At the r2SCAN with HSE06 band edges level, the F interstitial (F_i) in α-quartz germanium oxide (at the chemical-potential limit giving the lowest formation energy, Δμ(F) = -2.43 eV (elemental reference)) (remark: a lower state may be missing; the guest may have taken a host atom's site; not checked against measurements) shows a formation energy with Fermi level at valence band top (charge +2) of -0.18 eV.